Calculated properties

Si4GeSn3 (P2), biaxially strained by -2% in the (001) plane
functional: DFT (PBE)
density of states within about 0.2 eV of the Fermi level: 0.041 states/eV per atom
energy relative to the unstrained cell: 7.094 meV/atom
mean in-plane stress, positive in tension: -2.218 GPa

Ag2PdAl (P3m1), at 2.5 GPa
functional: BLYP
density of states within about 0.2 eV of the Fermi level: 0.359 states/eV per atom